When ferroelectric orthorhombic HfO2 is calculated with DFT-PBEsol, the relative energy vs. the P21/c polymorph is 19.81 meV atom⁻¹.